compound; space group; system; theory; quadrupole splitting (Ir) [mm/s]; field gradient Vzz (Ir) [×10²¹ V/m²]; field gradient's asymmetry (Ir)
IrRh3Fe4; Pmmm; 193Ir Mössbauer spectroscopy; DFT-r2SCAN; -0.18; -1.04; 0.95